{"compound": "free-standing (001) slab of polar orthorhombic (Pca21) ZrO2 with 6 cation layers", "system": "polar c axis, 1×2 supercell, 3 F⁻ adsorbed on the positive surface and as many O replaced by F on the negative surface per 53 Å² cell", "method": "r2SCAN+rVV10", "remark": "not checked against measurements; includes the effect of the field from its faces' net charge; it may have no barrier to the lower form; only metastable", "energy above the lowest structure found for this film [meV per cation]": 6}
{"compound": "a free-standing (110) film of 6 cation layers cut from tetragonal (P42/nmc) HfO2", "system": "indexed on a 3.6 × 3.6 × 5.2 Å cell, at -3% biaxial strain, bare", "method": "r2SCAN+rVV10", "remark": "not checked against measurements; it may have no barrier to the lower form; only metastable", "energy above the lowest structure found for this film [meV per cation]": 166}